| crystal | system | theory | remark | result |
|---|---|---|---|---|
| Pd at the (20-21)[1-210] symmetric tilt grain boundary in hcp Ru | substituting for Ru 2.4 Å from the boundary plane, one solute atom per 0.72 nm² | DFT-r2SCAN | this method missed its lab check | dopant or impurity segregation energy, bulk Ru substitutional site as zero (negative if trapped) -0.07 eV |
| Ni at the Ru(0001)/Ta-terminated WC-type TaN(0001) coincidence interface | 1 solute per 1.01 nm², 16:13 surface unit cell match, twist angle 13.9°, TaN strain 2.2% and 2.2% | RPBE | not checked against measurements; an idealized interface, with no sites tried inside the TaN | minimum segregation energy over all sites, relative to a substitutional site in bulk Ru (negative if bound) -0.64 eV |